Formula & Symmetry & Case & Method & Remark & Surface energy [J/m²] & expt. \\
\hline
orthorhombic magnesium silicon nitride (100) surface & Pna2$_1$ & 8.0 Å film & PET-MAD-S 1.6 (machine-learned potential) & - & 2.0 & - \\
Sr4CuCoN4 & C2/m & (100) surface, 18.6 Å film & DFT (PBEsol) & - & 0.7 & - \\
GaK$_3$P$_2$ (110) surface & C2/c & 14.6 Å film & optB88-vdW & doubtful: it includes the strain energy of another functional's geometry & 0.3 & - \\
GaAs (gallium monoarsenide) & - & (110) face, 10.2 Å film & bond-order (force field) & - & 1.1 & surface energy 0.86 J/m² (zinc-blende, (110) face) \\